Q: What does LAK with a full core hole on r2SCAN geometries give for an O atom (of a hydroxyl; neighbours Ga at 1.89 Å (which has 5 O), In at 2.22 Å (6 O); H at 0.995 Å; 0.99 Å from the defect) at interstitial H (charge +1; as a hydroxyl; nearest metals Ga at 2.4 Å, Ga at 2.5 Å, In at 2.6 Å, In at 2.9 Å and In at 3.1 Å) in a-InGaO (In:Ga = 1:2) (remark: such values missed their lab check; a learned potential made the glass)?
A: The shift of the onset of the O K-edge absorption (relative to the same atom without the defect) is 1.16 eV and the shift of the centroid of the O K-edge absorption (relative to the same atom without the defect) is 1.25 eV.

Q: What does LAK with a full core hole on r2SCAN geometries give for an O atom (neighbours Ga at 2.11 Å (which has 5 O), In at 2.16 Å (5 O), In at 2.18 Å (5 O), In at 2.20 Å (6 O); 3.09 Å from the defect) at an O vacancy (charge +2; the missing O was bonded to 1 Ga and 2 Zn; nearest metals Zn at 2.1 Å, Ga at 2.1 Å, Zn at 2.9 Å, In at 2.9 Å and Ga at 3.1 Å) in InGaZnO₄ quenched into the amorphous state at 3 K ps⁻¹ (remark: such values missed their lab check; a learned potential made the glass; includes a lasting rearrangement of the glass)?
A: The shift of the onset of the O K-edge absorption (relative to the same atom without the defect) is -0.69 eV and the shift of the centroid of the O K-edge absorption (relative to the same atom without the defect) is 0.02 eV.

Q: What does LAK with a full core hole on r2SCAN geometries give for an O atom (neighbours Ga at 1.87 Å (which has 4 O), Ga at 1.96 Å (5 O), Ga at 2.00 Å (4 O), Ga at 2.25 Å (5 O); 2.92 Å from the defect) at an O vacancy (charge +2; the missing O was bonded to 3 Ga; nearest metals Ga at 2.3 Å, Ga at 2.3 Å, Ga at 2.9 Å, Ga at 3.0 Å and Zn at 3.3 Å) in amorphous Ga-Zn oxide (Ga:Zn = 5:1) (remark: such values missed their lab check; a learned potential made the glass; includes a lasting rearrangement of the glass)?
A: The shift of the onset of the O K-edge absorption (relative to the same atom without the defect) is -0.92 eV and the shift of the centroid of the O K-edge absorption (relative to the same atom without the defect) is 0.05 eV.

Task: estimate the r2SCAN with half a core hole result for an O atom (neighbours Ga at 1.84 Å (which has 4 O), Ga at 1.84 Å (4 O), Ga at 1.96 Å (5 O); 2.37 Å from the defect) at an O vacancy (charge +2; the missing O was bonded to 3 Ga; nearest metals Ga at 2.1 Å, Ga at 2.3 Å, Ga at 2.7 Å, Ga at 2.7 Å and Ga at 3.8 Å) in amorphous In-Ga oxide (In:Ga = 1:5) (remark: such values missed their lab check; a learned potential made the glass).
Answer: shift of the onset of the O K-edge absorption (relative to the same atom without the defect) 0.36 eV and shift of the centroid of the O K-edge absorption (relative to the same atom without the defect) 0.20 eV